Y4CdPdAg2 [P4/mmm], 1 + 1 superlattice by r2SCAN -> ΔH_f -0.49 eV/atom
Mn2Co4SiGe [#123], (1+1) SL by r2SCAN -> ΔH_f -0.40 eV/atom
Sr2SbBr [R-3m] by HSE06 -> ΔH_f -1.63 eV/atom
Ag3Pt [#221] by PBEsol -> ΔH_f 0.01 eV/atom
Y2Pt4PbGe [#187], (2+2) SL by PET-OMat-S (machine-learned potential) -> ΔH_f -0.86 eV/atom
Cs3RbK2Bi2 [#156] by r2SCAN -> ΔH_f -0.51 eV/atom
Hf3Ru2Ir [#123] by optB88-vdW (remark: doubtful: it includes the strain energy of another functional's geometry) -> ΔH_f -0.87 eV/atom
ordered Mg0.5Zn0.5Se [#113], (2+2) SL by r2SCAN -> ΔH_f -1.11 eV/atom
NiAuSn4 [#123] by optB88-vdW (remark: doubtful: it includes the strain energy of another functional's geometry) -> ΔH_f 0.01 eV/atom
NbNiPt [Pmmn], 2 + 2 superlattice by PBEsol -> ΔH_f -0.50 eV/atom
Ti4GaCuZn6 [#10], (1+1) SL by PET-OMat-S (machine-learned potential) -> ΔH_f -0.22 eV/atom
ScAlSb2 [P63mc] by SCAN (remark: doubtful: it includes the strain energy of another functional's geometry) -> ΔH_f -0.39 eV/atom
NbIrSi [#216] by PET-OMat-S (machine-learned potential) -> ΔH_f -0.71 eV/atom
Ti2GaO [#194] by BEEF-vdW -> ΔH_f -1.46 eV/atom
CsRb2Au3As2 [#166] by LDA (remark: doubtful: it includes the strain energy of another functional's geometry) -> ΔH_f -0.45 eV/atom
Sc4AuCuAgCd [#160], (1+1) SL by optPBE-vdW -> ΔH_f -0.43 eV/atom